According to r²SCAN, ordered Mg$_{0.5}$Zn$_{0.5}$S (space group P-4m2) ((001) in-plane biaxial strain of +2%, no out-of-plane cell relaxation) has a theoretical band gap of 3.02 eV.

According to M06-SX, K3AuC4N4 (space group R3c) has a theoretical band gap of 5.93 eV.

At the LDA level, the potassium sodium lithium phosphide KNaLiP (space group R3m) shows a theoretical band gap of 0.20 eV.

At the DD-r2SCANH+SOC level, SrIn2I4 (space group C2/m) (at 4 GPa) shows a theoretical band gap of 2.41 eV.

At the PBEsol level, intermetallic PdAu$_{4}$Sn (space group C2/m) ((010) in-plane biaxial strain of +2.25%, no out-of-plane cell relaxation) shows a theoretical band gap of 0.00 eV.

According to HSE06, intermetallic MnPtCoNi$_{5}$ (space group P4/mmm) has a theoretical band gap of 0.00 eV.

According to DD-r2SCANH, Rb2YScSe4 (space group P2/m) has a theoretical band gap of 3.12 eV.

At the r2SCAN+D3(BJ)-ATM level, intermetallic Lu$_{2}$ZnIn (space group P4/mmm) shows a theoretical band gap of 0.00 eV.